DFT results

MgY$_5$Sc$_4$ (space group P4/mmm, tetragonal), (110) facet, 4.9 Å thick
functional: DFT-HSE06
remark: doubtful: it includes the strain energy of another functional's geometry
surface energy γ: 0.9 J/m2

ZrNiGa (space group P$\bar{6}$2m, hexagonal), (10$\bar{1}$0) facet, 17.7 Å thick
functional: PET-MAD-S 1.6 (machine-learned potential)
surface energy γ: 2.3 J/m2

Zr$_2$TaGe$_6$ (space group C222, orthorhombic)
functional: PET-MAD-S 1.6 (machine-learned potential)
lowest optical-branch frequency at the BZ center (negative for an imaginary mode): 94.93 cm^-1

WTi$_3$C$_4$ (space group I4/mmm, tetragonal), (100) facet, 6.4 Å thick
functional: DFT-PBEsol
surface energy γ: 1.7 J/m2